Compound; Space group; Theory; Curie Weiss temperature [K]
triclinic C20H28CoN4O12; P-1, triclinic; r2SCAN+rVV10; -0.16
BaRu2Xe5F22; Fmmm; DFT-r2SCAN; -0.62
Fe3Sb2O4Br4; Cmce; r2SCAN+U+rVV10; -21
hexagonal Ti2Co3Ge; P63/mmc, hexagonal; DFT-r2SCAN; 23